Au3InSnBi intermetallic [R3, rhombohedral], neutral tin monovacancy (V_Sn), 24-site supercell, all Δμ = 0 relative to the elemental phases by PET-OMat-S (machine-learned potential) => ΔEf 0.87 eV